compound & symmetry & method & D$_{calc}$ [g cm⁻³] & formation energy ΔE$_{cp}$ relative to the most competing phases [meV per atom] & E$_{coh}$ [eV/atom] & DOS(E$_{F}$) [per eV per atom] \\
\hline
YPt & Cmcm, orthorhombic & r2SCAN meta-GGA & 10.65 & 10 & 6.24 & 0.68 \\